When InB3O6 (C2, monoclinic) is calculated with r²SCAN, the electric field gradient (EFG) Vzz at indium nuclei is -6.11 ×10²¹ V/m², the In-site field-gradient asymmetry parameter is 0.56, the magnitude of the In quadrupole coupling constant is 114 MHz and the highest In NQR frequency is 18.5 MHz.

When V2NiSi2 (C2/m) is calculated with r²SCAN, the electric field gradient (EFG) Vzz at nickel nuclei is 1.44 ×10²¹ V/m², the Ni-site field-gradient asymmetry parameter is 0.85, the magnitude of the Ni quadrupole coupling constant is 5.63 MHz and the highest Ni NQR frequency is 3.14 MHz.

When PdPtIn (P21/m, monoclinic) is calculated with r²SCAN, the electric field gradient (EFG) Vzz at palladium nuclei is -1.42 ×10²¹ V/m², the Pd-site field-gradient asymmetry parameter is 0.40, the magnitude of the Pd quadrupole coupling constant is 22.7 MHz, the highest Pd NQR frequency is 6.62 MHz, the electric field gradient (EFG) Vzz at indium nuclei is -4.07 ×10²¹ V/m² and the In-site field-gradient asymmetry parameter is 0.34.

We ran r²SCAN on RhGeSbO6 (P-31c) and found that its electric field gradient (EFG) Vzz at antimony nuclei is 6.29 ×10²¹ V/m², its Sb-site field-gradient asymmetry parameter is 0.00, its magnitude of the Sb quadrupole coupling constant is 82.6 MHz, its highest Sb NQR frequency is 24.8 MHz, its electric field gradient (EFG) Vzz at oxygen nuclei is -13.8 ×10²¹ V/m² and its O-site field-gradient asymmetry parameter is 0.29.

When Y3Mg2Pt3 (P63/mcm, hexagonal) is calculated with r²SCAN, the electric field gradient (EFG) Vzz at yttrium nuclei is 4.63 ×10²¹ V/m², the Y-site field-gradient asymmetry parameter is 0.58, the electric field gradient (EFG) Vzz at magnesium nuclei is -0.14 ×10²¹ V/m², the Mg-site field-gradient asymmetry parameter is 0.00, the magnitude of the Mg quadrupole coupling constant is 0.664 MHz and the highest Mg NQR frequency is 0.199 MHz.

When Co2MnO6 (P-1, triclinic) is calculated with r²SCAN+U+rVV10, the electric field gradient (EFG) Vzz at cobalt nuclei is 11.9 ×10²¹ V/m², the Co-site field-gradient asymmetry parameter is 0.91, the magnitude of the Co quadrupole coupling constant is 121 MHz, the highest Co NQR frequency is 23.6 MHz, the electric field gradient (EFG) Vzz at manganese nuclei is 2.15 ×10²¹ V/m² and the Mn-site field-gradient asymmetry parameter is 0.58.

When PdCd2Ga (P63/mmc, hexagonal) is calculated with r²SCAN, the electric field gradient (EFG) Vzz at gallium nuclei is 12.5 ×10²¹ V/m², the Ga-site field-gradient asymmetry parameter is 0.00, the magnitude of the Ga quadrupole coupling constant is 51.8 MHz and the highest Ga NQR frequency is 25.9 MHz.

We ran r²SCAN on Sr2Al3Si4 (Cmce) and found that its electric field gradient (EFG) Vzz at strontium nuclei is 1.46 ×10²¹ V/m², its Sr-site field-gradient asymmetry parameter is 0.57, its magnitude of the Sr quadrupole coupling constant is 10.8 MHz and its highest Sr NQR frequency is 1.74 MHz.

When SbSAt (Pnma, orthorhombic) is calculated with r²SCAN+rVV10, the electric field gradient (EFG) Vzz at antimony nuclei is -18.2 ×10²¹ V/m², the Sb-site field-gradient asymmetry parameter is 0.03, the magnitude of the Sb quadrupole coupling constant is 238 MHz, the highest Sb NQR frequency is 71.5 MHz, the electric field gradient (EFG) Vzz at sulfur nuclei is -7.05 ×10²¹ V/m² and the S-site field-gradient asymmetry parameter is 0.95.

We ran r²SCAN on Sr2Pd4InSi3 (P-4m2, tetragonal) and found that its electric field gradient (EFG) Vzz at strontium nuclei is 2.42 ×10²¹ V/m², its Sr-site field-gradient asymmetry parameter is 0.22, its magnitude of the Sr quadrupole coupling constant is 17.9 MHz, its highest Sr NQR frequency is 2.96 MHz, its electric field gradient (EFG) Vzz at indium nuclei is -5.66 ×10²¹ V/m² and its In-site field-gradient asymmetry parameter is 0.00.

We ran r²SCAN on ScZrP (Pnma, orthorhombic) and found that its electric field gradient (EFG) Vzz at scandium nuclei is -1.59 ×10²¹ V/m², its Sc-site field-gradient asymmetry parameter is 0.58, its magnitude of the Sc quadrupole coupling constant is 8.47 MHz, its highest Sc NQR frequency is 1.75 MHz, its electric field gradient (EFG) Vzz at zirconium nuclei is -3.02 ×10²¹ V/m² and its Zr-site field-gradient asymmetry parameter is 0.68.

When NaTlReF6 (P-31c, trigonal) is calculated with r²SCAN, the electric field gradient (EFG) Vzz at sodium nuclei is 0.63 ×10²¹ V/m², the Na-site field-gradient asymmetry parameter is 0.00, the magnitude of the Na quadrupole coupling constant is 1.59 MHz, the highest Na NQR frequency is 0.793 MHz, the electric field gradient (EFG) Vzz at thallium nuclei is -3.78 ×10²¹ V/m² and the Tl-site field-gradient asymmetry parameter is 0.00.